First-principles data

chalcopyrite CdGeAs2 in I-42d, As on Cd's site by r2SCAN+rVV10 with HSE06 band edges => (+/0) thermodynamic transition level above the valence band edge 0.52 eV, (+/0) thermodynamic transition level below the conduction band edge 0.00 eV
ZnInAlO4 in Cmcm, F on O's site, site 8f at 0 0.24 0.52 by r2SCAN with HSE06 band edges => (+/0) thermodynamic transition level above the valence band edge 3.30 eV, (+/0) thermodynamic transition level below the conduction band edge 0.03 eV
PKU-5 (Al4B6O15), Be on B's site, site 9b at 0.18 0.04 0.31 by hybrid DFT (HSE06) (remark: further charges may be stable) => (0/-) thermodynamic transition level above the valence band edge 1.32 eV, (0/-) thermodynamic transition level below the conduction band edge 6.44 eV
ZrMo<sub>2</sub>O<sub>8</sub> in C2/m, O-site N, Wyckoff site 4i, x = 0.39, y = 0, z = 0.63 by hybrid DFT (HSE06) (remark: further charges may be stable) => (3+/-) thermodynamic transition level above the valence band edge 2.32 eV, (3+/-) thermodynamic transition level below the conduction band edge 2.11 eV
Cu2ZnGeS2.5Se1.5 in I-42m, random alloy by hybrid DFT (HSE06) => theoretical bowing parameter b of the energy gap 0.14 eV
Zn<sub>0.625</sub>Ni<sub>0.375</sub>TiO<sub>3</sub> in R-3, random solid solution by r2SCAN+U => mean nearest-neighbor Ni–O bond distance 2.09 angstrom, mean nearest-neighbor Zn–O bond distance 2.12 angstrom
C<sub>12</sub>H<sub>12</sub>Br<sub>2</sub>CdN<sub>2</sub>O<sub>2</sub> in P-1, vacancy on the C sublattice, chemical potentials from equilibrium with the compound's decomposition products, position 2i, (x, y, z) = (0.41, 0.83, 0.52) by r2SCAN+rVV10 with HSE06 band edges (remark: further charges may be stable) => formation energy (E<sub>F</sub> = E<sub>g</sub>/2) 0.89 eV
Ra<sub>2</sub>B<sub>5</sub>O<sub>9</sub>I in Pnn2, vacancy on the B sublattice, 4c site (0.26, 0.99, 0.13) by r2SCAN with HSE06 band edges (remark: further charges may be stable) => number of singly occupied orbitals in the +2 charge state 1, number of singly occupied orbitals in the +1 charge state 0.00, number of singly occupied orbitals in the 0 charge state 1, number of singly occupied orbitals in the -1 charge state 0.00, number of singly occupied orbitals in the -3 charge state 0.00